Mg2Ga2S5, two-dimensional crystal by r²SCAN+D3(BJ) -> ionization energy 5.74 eV
InGaSe2, sheet, two layers, turned 180°, Se over Se by SCAN (remark: doubtful) -> ionization energy 5.66 eV
Ca2In2S5, two-dimensional crystal, untwisted bilayer, S over a subsurface S site of the other layer by r²SCAN+D3(BJ) -> ionization energy 5.89 eV
PbSnSe2, two-dimensional crystal by rVV10 (remark: doubtful) -> ionization energy 5.66 eV
Sb2S2Te, sheet by TASK -> ionization energy 5.99 eV
PbZnSeTe, sheet by r²SCAN+D3(BJ) (remark: doubtful) -> ionization energy 5.83 eV
SiP (silicon phosphide), two-dimensional crystal, bilayer, parallel stacking, P over P by HSE06+D3 -> ionization energy 6.19 eV
LaFI2, sheet by DFT-LDA -> ionization energy 6.70 eV
Ga2TeSe, two-dimensional crystal, bilayer, parallel stacking, Se above a hollow site by HSEsol (remark: doubtful) -> ionization energy 5.30 eV
Ag2BrI, two-dimensional crystal, double layer, interlayer rotation 180°, I at the Ag top site by SCAN (remark: doubtful) -> ionization energy 6.33 eV
PbAt2, two-dimensional crystal, untwisted bilayer, At over a subsurface At site of the other layer by HSE12 -> ionization energy 6.43 eV
Te2Se, sheet, two layers, turned 180°, Te over Te by mTASK (remark: doubtful) -> ionization energy 5.68 eV